ZnTe (space group F-43m), 30° Shockley partial dislocation, Burgers vector 1/6⟨112⟩, line along ⟨110⟩, glide plane (111), core structure: glide set, unreconstructed, dipole array with cores 20 Å apart | r2SCAN meta-GGA (remark: not checked against measurements) | min. bond angle (Zn core) 94 ° | maximum bond angle at the Zn core 125 ° | minimum relative change in atomic Voronoi volume at the Zn core, relative to bulk -2.4 % | maximum change in atomic Voronoi volume relative to bulk at the Zn core 15.0 %
SiC (space group P63mc), Frank partial of vacancy type, 4H polytype, Burgers vector 1/4[0001], line along ⟨11-20⟩, fault plane (0001), lowest core structure found, dipole array with cores 16 Å apart | r2SCAN meta-GGA (remark: not checked against measurements) | min. bond angle (C core) 91 ° | maximum bond angle at the C core 130 ° | minimum relative change in atomic Voronoi volume at the C core, relative to bulk -14.0 % | maximum change in atomic Voronoi volume relative to bulk at the C core 12.5 %
AlN (space group P63mc), 30° Shockley partial dislocation on the basal plane, Burgers vector 1/3⟨1-100⟩, line along ⟨11-20⟩, glide plane (0001), core structure: Al core: glide set, with its core atoms paired along the line; N core: glide set, unreconstructed, dipole array with cores 14 Å apart | r2SCAN meta-GGA (remark: not checked against measurements; the cell has little or no gap, so it may not be converged) | min. bond angle (Al core) 88 ° | maximum bond angle at the Al core 126 °
GaP (space group F-43m), perfect screw dislocation, Burgers vector 1/2⟨110⟩, line along ⟨110⟩, core structure: shuffle set, in the middle of a six-membered ring, dipole array with cores 19 Å apart | r2SCAN meta-GGA (remark: not checked against measurements) | minimum bond angle in the dislocation core 90 ° | widest bond angle at the dislocation core 131 ° | minimum relative change in atomic Voronoi volume at the dislocation core, relative to bulk -2.4 % | maximum Voronoi volumetric strain of an atom in the core, relative to bulk 1.5 %
GaSb (space group F-43m), undissociated 60° dislocation, Burgers vector 1/2⟨110⟩, line along ⟨110⟩, glide plane (111), core structure: Ga core: glide set, with a 5/7 ring and a single period; Sb core: glide set, with a 5/7 ring and its core atoms paired along the line, dipole array with cores 21 Å apart | r2SCAN meta-GGA (remark: not checked against measurements) | min. bond angle (Ga core) 92 ° | maximum bond angle at the Ga core 143 ° | minimum relative change in atomic Voronoi volume at the Ga core, relative to bulk -6.8 % | maximum change in atomic Voronoi volume relative to bulk at the Ga core 13.6 %
BP (space group F-43m), interstitial-type Frank partial dislocation, b = 1/3⟨111⟩, ξ = ⟨110⟩, SF plane (111), best core geometry from the search, dipole configuration under periodic boundary conditions, core spacing 16 Å | r2SCAN meta-GGA (remark: not checked against measurements; the cell has little or no gap, so it may not be converged) | min. bond angle (P core) 80 ° | maximum bond angle at the P core 144 °
InAs (space group F-43m), perfect 60° dislocation, Burgers vector 1/2⟨110⟩, line along ⟨110⟩, glide plane (111), core structure: glide set, with a 5/7 ring and a single period, dipole array with cores 21 Å apart | r2SCAN meta-GGA (remark: not checked against measurements; the cell has little or no gap, so it may not be converged) | min. bond angle (As core) 82 ° | maximum bond angle at the As core 136 °
BAs (space group F-43m), pure-edge Lomer dislocation with b = a/2⟨110⟩, Burgers vector 1/2⟨110⟩, line along ⟨110⟩, glide plane (001), core structure: 5/7 ring, dipole array with cores 16 Å apart | r2SCAN meta-GGA (remark: not checked against measurements; the crystal between the cell's cores is strongly sheared) | min. bond angle (As core) 94 ° | maximum bond angle at the As core 126 ° | minimum relative change in atomic Voronoi volume at the As core, relative to bulk -11.4 % | maximum change in atomic Voronoi volume relative to bulk at the As core 28.5 %
CdTe (space group F-43m), undissociated 60° dislocation, 1/2⟨110⟩(111) slip system, line along ⟨110⟩, most stable core structure found, dipole array with a core–core distance of 22 Å | r2SCAN meta-GGA (remark: not checked against measurements) | min. bond angle (Te core) 83 ° | maximum bond angle at the Te core 136 ° | minimum relative change in atomic Voronoi volume at the Te core, relative to bulk -5.6 % | maximum change in atomic Voronoi volume relative to bulk at the Te core 16.9 %
BN (space group F-43m), pure-edge Lomer dislocation with b = a/2⟨110⟩, 1/2⟨110⟩(001) slip system, line along ⟨110⟩, most stable core structure found, dipole array with a core–core distance of 11 Å | r2SCAN meta-GGA (remark: not checked against measurements; the crystal between the cell's cores is strongly sheared) | min. bond angle (N core) 96 ° | maximum bond angle at the N core 127 ° | minimum relative change in atomic Voronoi volume at the N core, relative to bulk -14.0 % | maximum change in atomic Voronoi volume relative to bulk at the N core 24.0 %
InN (space group P63mc), 90° Shockley partial dislocation on the basal plane, Burgers vector 1/3⟨1-100⟩, line along ⟨11-20⟩, glide plane (0001), core structure: glide set, with the double-period reconstruction, dipole array with cores 17 Å apart | r2SCAN meta-GGA (remark: not checked against measurements; the cell has little or no gap, so it may not be converged) | min. bond angle (In core) 90 ° | maximum bond angle at the In core 144 °
ZnSe (space group F-43m), 30° Shockley partial dislocation, 1/6⟨112⟩(111) slip system, line along ⟨110⟩, most stable core structure found, dipole array with a core–core distance of 19 Å | r2SCAN meta-GGA (remark: not checked against measurements) | min. bond angle (Se core) 85 ° | maximum bond angle at the Se core 134 ° | minimum relative change in atomic Voronoi volume at the Se core, relative to bulk -2.4 % | maximum change in atomic Voronoi volume relative to bulk at the Se core 8.7 %
ZnS (space group F-43m), 90° Shockley partial dislocation, 1/6⟨112⟩(111) slip system, line along ⟨110⟩, most stable core structure found, dipole array with a core–core distance of 18 Å | r2SCAN meta-GGA (remark: not checked against measurements) | min. bond angle (Zn core) 90 ° | maximum bond angle at the Zn core 122 ° | minimum relative change in atomic Voronoi volume at the Zn core, relative to bulk -4.0 % | maximum change in atomic Voronoi volume relative to bulk at the Zn core 14.1 %
InP (space group F-43m), 30° Shockley partial dislocation, Burgers vector 1/6⟨112⟩, line along ⟨110⟩, glide plane (111), core structure: glide set, with its core atoms paired along the line, dipole array with cores 20 Å apart | r2SCAN meta-GGA (remark: not checked against measurements) | min. bond angle (P core) 89 ° | maximum bond angle at the P core 127 ° | minimum relative change in atomic Voronoi volume at the P core, relative to bulk -5.0 % | maximum change in atomic Voronoi volume relative to bulk at the P core 9.8 %
GaN (space group P63mc), TSD with Burgers vector 1c, Burgers vector b = [0001], ξ ∥ [0001], most stable core structure found, periodic dipole array, core–core distance 18 Å | r2SCAN meta-GGA (remark: not checked against measurements) | minimum bond angle in the dislocation core 73 ° | widest bond angle at the dislocation core 135 ° | minimum relative change in atomic Voronoi volume at the dislocation core, relative to bulk -11.1 % | maximum Voronoi volumetric strain of an atom in the core, relative to bulk 9.0 %
Si (space group Fd-3m), interstitial-type Frank partial dislocation, Burgers vector 1/3⟨111⟩, line along ⟨110⟩, fault plane (111), core structure: 5/7 ring, with every atom fourfold, dipole array with cores 19 Å apart | r2SCAN meta-GGA (remark: not checked against measurements) | minimum bond angle in the dislocation core 86 ° | widest bond angle at the dislocation core 133 ° | minimum relative change in atomic Voronoi volume at the dislocation core, relative to bulk -11.9 % | maximum Voronoi volumetric strain of an atom in the core, relative to bulk 10.2 %
GaAs (space group F-43m), perfect 60° dislocation, Burgers vector 1/2⟨110⟩, line along ⟨110⟩, glide plane (111), core structure: Ga core: glide set, with a 5/7 ring and a single period; As core: glide set, with a 5/7 ring and its core atoms paired along the line, dipole array with cores 20 Å apart | r2SCAN meta-GGA (remark: not checked against measurements) | min. bond angle (Ga core) 93 ° | maximum bond angle at the Ga core 143 ° | minimum relative change in atomic Voronoi volume at the Ga core, relative to bulk -6.5 % | maximum change in atomic Voronoi volume relative to bulk at the Ga core 16.6 %
ZnO (space group P63mc), partial dislocation with Burgers vector a/3⟨1-100⟩ + c/2⟨0001⟩, b = 1/6⟨2-203⟩, line direction ⟨11-20⟩, stacking fault on (0001), lowest-energy core structure found, dislocation dipole array with core separation 13 Å | r2SCAN meta-GGA (remark: not checked against measurements) | min. bond angle (O core) 83 ° | maximum bond angle at the O core 136 ° | minimum relative change in atomic Voronoi volume at the O core, relative to bulk -8.2 % | maximum change in atomic Voronoi volume relative to bulk at the O core 13.6 %
Ge (space group Fd-3m), 30° Shockley partial, Burgers vector 1/6⟨112⟩, line along ⟨110⟩, glide plane (111), core structure: glide set, with its core atoms paired along the line, dipole array with cores 19 Å apart | r2SCAN meta-GGA (remark: not checked against measurements) | minimum bond angle in the dislocation core 90 ° | widest bond angle at the dislocation core 126 ° | minimum relative change in atomic Voronoi volume at the dislocation core, relative to bulk -4.8 % | maximum Voronoi volumetric strain of an atom in the core, relative to bulk 8.5 %
AlP (space group F-43m), 90° Shockley partial dislocation, Burgers vector 1/6⟨112⟩, line along ⟨110⟩, glide plane (111), core structure: glide set, with the double-period reconstruction, dipole array with cores 19 Å apart | r2SCAN meta-GGA (remark: not checked against measurements) | min. bond angle (P core) 93 ° | maximum bond angle at the P core 133 ° | minimum relative change in atomic Voronoi volume at the P core, relative to bulk -6.4 % | maximum change in atomic Voronoi volume relative to bulk at the P core 6.0 %
AlAs (space group F-43m), undissociated screw dislocation, Burgers vector 1/2⟨110⟩, line along ⟨110⟩, core structure: shuffle set, in the middle of a six-membered ring, dipole array with cores 20 Å apart | r2SCAN meta-GGA (remark: not checked against measurements) | minimum bond angle in the dislocation core 90 ° | widest bond angle at the dislocation core 131 ° | minimum relative change in atomic Voronoi volume at the dislocation core, relative to bulk -2.4 % | maximum Voronoi volumetric strain of an atom in the core, relative to bulk 1.1 %